{"compound": "Y3GaTe2", "space_group": "Immm, No. 71", "method": "r2SCAN+rVV10", "bare plasma frequency ωpl [eV]": 2.18, "vF,rms [×10⁵ m/s]": 4.53, "ρλ [×10⁻¹⁶ Ω m²]": 50.3, "minimum unscreened plasma frequency [eV]": 1.70, "largest principal plasma frequency [eV]": 2.47, "best-axis ρλ [×10⁻¹⁶ Ω m²]": 39.7}
{"compound": "Pd6GaSn2", "space_group": "P-62m, No. 189", "method": "r²SCAN", "bare plasma frequency ωpl [eV]": 5.63, "vF,rms [×10⁵ m/s]": 7.89, "ρλ [×10⁻¹⁶ Ω m²]": 12.6, "minimum unscreened plasma frequency [eV]": 5.57, "largest principal plasma frequency [eV]": 5.76, "best-axis ρλ [×10⁻¹⁶ Ω m²]": 11.3}
{"compound": "Cu5In", "space_group": "P-62m, No. 189", "method": "r²SCAN", "bare plasma frequency ωpl [eV]": 8.17, "vF,rms [×10⁵ m/s]": 11.0, "ρλ [×10⁻¹⁶ Ω m²]": 8.45, "minimum unscreened plasma frequency [eV]": 7.76, "largest principal plasma frequency [eV]": 8.93, "best-axis ρλ [×10⁻¹⁶ Ω m²]": 7.21}
{"compound": "Fe3RhPt4", "space_group": "Pmma", "method": "r²SCAN", "bare plasma frequency ωpl [eV]": 3.78, "vF,rms [×10⁵ m/s]": 3.58, "ρλ [×10⁻¹⁶ Ω m²]": 14.7, "minimum unscreened plasma frequency [eV]": 3.06, "largest principal plasma frequency [eV]": 4.41, "best-axis ρλ [×10⁻¹⁶ Ω m²]": 11.7}